Q: What does hybrid DFT (HSE06) give for a (100)-oriented surface of YZrAs in I4/mmm, no. 139 (6.1 Å film)?
A: The density of states within about 0.2 eV of the Fermi level is 0.887 states/eV per atom.

Task: estimate the WC result for LuAu₃ in Pmmn, no. 59.
Answer: density of states within about 0.2 eV of the Fermi level 0.334 states/eV per atom

Q: What does DFT-PBEsol give for a (010)-oriented surface of YScGe₂ in Pmc2₁, no. 26 (11.1 Å film)?
A: The density of states within about 0.2 eV of the Fermi level is 0.743 states/eV per atom.

Q: What does hybrid DFT (HSE06) give for a (001)-oriented surface of MgScZn₃ in Cmcm, no. 63 (6.5 Å film) (remark: doubtful)?
A: The density of states within about 0.2 eV of the Fermi level is 0.509 states/eV per atom.

Q: What does DFT-PBEsol give for a (101̄0)-oriented surface of NiPo in P6₃/mmc, no. 194 (14.4 Å film)?
A: The density of states within about 0.2 eV of the Fermi level is 0.666 states/eV per atom.

Q: What does hybrid DFT (HSE06) give for WCrB₂ in I4₁md, no. 109?
A: The density of states within about 0.2 eV of the Fermi level is 0.293 states/eV per atom.

Task: estimate the hybrid DFT (HSE06) result for a (110)-oriented surface of body-centered tetragonal Ga (6.0 Å film) (remark: doubtful).
Answer: density of states within about 0.2 eV of the Fermi level 0.433 states/eV per atom

Task: estimate the hybrid DFT (HSE06) result for a (110)-oriented surface of VWGeSi₃ in P4mm, no. 99 (4.5 Å film).
Answer: density of states within about 0.2 eV of the Fermi level 0.386 states/eV per atom